First-principles data

r²SCAN gives the intrinsic Frank partial in cubic SiC (carborundum) (space group F-43m, #216) (Burgers vector b = 1/3⟨111⟩, dislocation line ∥ ⟨110⟩, stacking fault plane (111), most stable core found, periodic dipole array, core–core distance 13 Å) (remark: not checked against measurements; the cell has little or no gap, so it may not be converged) a shortest Si-C bond length at the C core of 1.80 angstrom, a d_max(Si–C) at the C core of 2.04 angstrom, a minimum C-C bond length at the C core of 1.52 angstrom and a largest C–C bond distance at the C core of 1.75 angstrom.